First-principles data

Task: estimate the HSE06 result for monoclinic AgAsSe [P21/m, no. 11] (remark: doubtful: it includes the strain energy of another functional's geometry).
Answer: formation energy -0.09 eV per atom

Task: estimate the r²SCAN result for orthorhombic Lu3Al7 [Cmmm, no. 65].
Answer: density 6.131 g/cm³, mean distance to the nearest neighbour 2.873 Å, lattice constant a 4.172 Å, lattice constant b 22.66 Å, lattice constant c 4.091 Å and mean distance from the Al site to its 12 nearest neighbours 3.008 Å

Q: What does SevenNet-l3i5 (machine-learned potential) give for rhombohedral YAlCO [R-3m, no. 166] (-0.8% uniaxial strain along [11-20])?
A: The volume is 13.5 Å³ per atom.

Q: What does HSE06 give for tetragonal YMnFeGe2 [I-4m2, no. 119] (+0.75% biaxial strain in the (001) plane)?
A: The magnetic moment is 1.19 μB per atom.

Task: estimate the MS1 result for hexagonal Cr4MoN3 [P63/mmc, no. 194] (remark: not the ground state; doubtful: it includes the strain energy of another functional's geometry).
Answer: formation energy -0.27 eV per atom

Task: estimate the BLYP result for hexagonal Ca2Ag [P-62m, no. 189] (remark: doubtful: it includes the strain energy of another functional's geometry).
Answer: formation energy -0.37 eV per atom

Q: What does GGA-PBEsol give for Fe3Co3Pd2 [P4mm] (at 6 GPa)?
A: The lattice constant a is 2.750 Å, the lattice constant c is 12.28 Å, the density is 9.965 g/cm³, the mean distance to the nearest neighbour is 2.429 Å, the shortest distance from Fe to its first shell of neighbours is 2.347 Å and the longest distance from Fe to its first shell of neighbours is 2.825 Å.

Q: What does N12 give for SrAu2Sn2 [P4/nmm] (on the lattice of SrAu2Zn2) (remark: doubtful)?
A: The density of states within about 0.2 eV of the Fermi level is 0.413 states/eV per atom.

Task: estimate the WC result for orthorhombic Sc7Pd2Te2 [Imm2, no. 44].
Answer: density of states within about 0.4 eV of the Fermi level 0.995 states/eV per atom

Q: What does GGA-PBEsol give for Cu2HgSnSTe3 [Cm] (+3% uniaxial strain along [010], other dimensions held)?
A: The density of states within about 0.2 eV of the Fermi level is 0.084 states/eV per atom, the energy relative to the unstrained cell is 6.202 meV/atom and the uniaxial stress, positive in tension is 2.482 GPa.

Task: estimate the PET-OMat-S (machine-learned potential) result for monoclinic HfTi2N3 [C2/m, no. 12].
Answer: lowest optical phonon at the zone centre (negative if imaginary) 129.2 cm⁻¹

Q: What does HSE06 give for LuAsO3 [R3m]?
A: The computed band gap is 5.59 eV.